Calculations on La2Rh4AgSb3 (space group P-4m2) with HISS (remark: doubtful: the average over energy may be far from the value at the Fermi level itself, and can even change the other way) yield a DOS within ~0.4 eV of EF of 0.373 states/eV per atom.

With DFT-r2SCAN, we obtain for a neutral Al-on-Rh antisite in La2Rh3Al (space group R-3m) (24-atom cell, from the pure elements) an E_f of 1.3 eV.

Calculations on Tl2PtCl4Br2 (space group I4/mmm) with DFT-r2SCAN yield a computed largest energy gap near the Fermi level of 1.497 eV and a computed energy gap between occupied and unoccupied states of 1.497 eV.

Calculations on the (110) surface of YScInAl (space group F-43m) (slab thickness = 5.0 Å) with DFT-HSE06 yield a computed electronic band gap of 0.0 eV.